Calculated properties

| Compound | Symmetry | System | Functional | Remark | ρ_res [micro-ohm cm] | ρ_res/c (c = defect concentration) [μΩ cm per % of sites] |
|---|---|---|---|---|---|---|
| NiAl | Pm-3m | randomly placed Ni vacancies, 2.8 per 100 lattice sites, or 6% of the Ni sites, atoms at rest, averaged over directions | r2SCAN + Kubo-Greenwood on PBEsol geometries | not checked against measurements | 10.7 | 3.8 |
| TaC | No. 225 | randomly distributed substitutional Si on Ta sites, 12.0 per 100 lattice sites, or 24% of the Ta sites, atoms at rest, averaged over directions | r2SCAN + Kubo-Greenwood on PBEsol geometries | not checked against measurements | 92.6 | 7.7 |
| IrAl | No. 221 | randomly distributed substitutional F on Ir sites, 2.8 per 100 lattice sites, or 6% of the Ir sites, atoms at rest, averaged over directions | LDA + Kubo-Greenwood on PBEsol geometries | not checked against measurements; spin-orbit coupling, which is left out, would probably raise it; many defects may have changed form on relaxing | 57.8 | 20 |
| ZrN | Fm-3m | randomly placed Si atoms on Zr sites, 12.0 per 100 lattice sites, or 24% of the Zr sites, atoms at rest, averaged over directions | r2SCAN + Kubo-Greenwood on PBEsol geometries | not checked against measurements; the lattice partly rebuilt itself on relaxing | 173 | 14 |
| PtAl | P213 | randomly placed Pt vacancies, 6.2 per 100 lattice sites, or 12% of the Pt sites, atoms at rest, averaged over directions | r2SCAN + Kubo-Greenwood on PBEsol geometries | not checked against measurements; the host has few or slow carriers, so it may be off severalfold; spin-orbit coupling, which is left out, would probably raise it | 130 | 21 |
| Ti | No. 194 | randomly distributed substitutional Si on Ti sites, 6.2 per 100 lattice sites, atoms at rest, averaged over directions | PBEsol + Kubo-Greenwood | not checked against measurements | 112 | 18 |
| OsAl | No. 221 | randomly distributed substitutional Al on Os sites, 6.1 per 100 lattice sites, or 12% of the Os sites, atoms at rest, averaged over directions | LDA + Kubo-Greenwood on PBEsol geometries | not checked against measurements; spin-orbit coupling, which is left out, would probably raise it | 60.7 | 9.9 |
| TaN | No. 225 | randomly located tantalum vacancy defects (V_Ta), 2.9 per 100 lattice sites, or 6% of the Ta sites, atoms at rest, averaged over directions | LDA + Kubo-Greenwood on PBEsol geometries | not checked against measurements; over 15% unsure, as the sampled cells differ; may be somewhat high, as the method gives the perfect crystal a resistivity too; the perfect host distorts too; part may come from the host's own distortion | 60.2 | 21 |
| TiSi2 | No. 63 | randomly located silicon vacancy defects (V_Si), 3.0 per 100 lattice sites, or 5% of the Si sites, atoms at rest, averaged over directions | PBEsol + Kubo-Greenwood | not checked against measurements | 125 | 41 |
| NiSi2 | No. 225 | randomly distributed substitutional P on Si sites, 12.1 per 100 lattice sites, or 18% of the Si sites, atoms at rest, averaged over directions | PBEsol + Kubo-Greenwood | not checked against measurements | 45.7 | 3.8 |
| Al3Ni | No. 62 | randomly distributed substitutional Al on Ni sites, 6.2 per 100 lattice sites, or 25% of the Ni sites, atoms at rest, averaged over directions | r2SCAN + Kubo-Greenwood on PBEsol geometries | not checked against measurements; many defects may have changed form on relaxing; a cell changed shape, which a film might not allow | 46.3 | 7.4 |
| Ta2N | No. 164 | randomly distributed substitutional S on N sites, 3.0 per 100 lattice sites, or 9% of the N sites, atoms at rest, averaged over directions | r2SCAN + Kubo-Greenwood on PBEsol geometries | not checked against measurements; over 15% unsure, as the sampled cells differ | 24.4 | 8.1 |